Calculated properties

r²SCAN predicts that LaPSe (space group Pnma) has a lattice parameter a of 7.652 angstrom, a cell length b of 3.907 angstrom, a unit-cell edge length c of 9.786 angstrom, a theoretical density of 5.650 g/cc, a mean nearest-neighbor separation of 2.826 angstrom and a shortest interatomic contact of 2.394 angstrom.
PBEsol+SOC predicts that the (100) surface plane of FePt₂Ni (space group I-4m2) (3.7 Å thin film) has a net spin moment of 1.15 μB per atom.
r2SCAN+SOC predicts that neutral platinum on the vanadium site (Pt_{V}) in VRuCoPt (space group Pmmm) (relative to the pure elements, supercell of 32 atoms) (remark: doubtful: it includes the strain energy of another functional's geometry) has a formation enthalpy of 2.13 eV.
AM05 gives TaVFe2P2 (space group Pmn21) (remark: doubtful: it includes the strain energy of another functional's geometry) an energy relative to the composition-weighted average of VFeP and TaFeP in their Pnma forms of 6.905 meV/atom.